DFT results

When a Se_Te center (8-fold site) in orthorhombic Au2 Te2 Y7 in Imm2 (1/6 substitution) is calculated with r²SCAN+SOC, the mean density of states in a window of roughly ±0.4 eV centred on EF is 0.832 states/eV per atom.
We ran MGGAC on a neutral Tl-on-Ag antisite in PdAgTl2Cl6 in Fm-3m (40-atom cell) and found that its mean density of states in a window of roughly ±0.4 eV centred on EF is 0.248 states/eV per atom.
When orthorhombic Al1 Ca1 Ga2 in Pnma is calculated with optPBE-vdW, the mean density of states in a window of roughly ±0.4 eV centred on EF is 0.316 states/eV per atom.
When Sr2Cu3Ga4Ge in P-4m2 is calculated with SCAN+rVV10, the mean density of states in a window of roughly ±0.4 eV centred on EF is 0.375 states/eV per atom.
When a neutral Sb_P center in trigonal In3 P1 Sb2 in P-3m1 (24 atoms per supercell) is calculated with MS-PBEl, the mean density of states in a window of roughly ±0.4 eV centred on EF is 0.481 states/eV per atom.
We ran DFT (LDA) on orthorhombic Ba2 Ge3 Pd1 Zn4 in C222 and found that its mean density of states in a window of roughly ±0.4 eV centred on EF is 0.281 states/eV per atom.
When LiCd2La3Pd3 in Amm2 is calculated with DFT (PBEsol), the mean density of states in a window of roughly ±0.4 eV centred on EF is 0.691 states/eV per atom and the ΔE_mix vs. P-62m LiLaPd and P-62m CdLaPd is 4.085 meV/atom.
We ran hybrid DFT (HSE06) on a Zr_Mo center in rhombohedral Al5 Mo1 in R-3c (1/8 substitution) and found that its mean density of states in a window of roughly ±0.4 eV centred on EF is 0.179 states/eV per atom.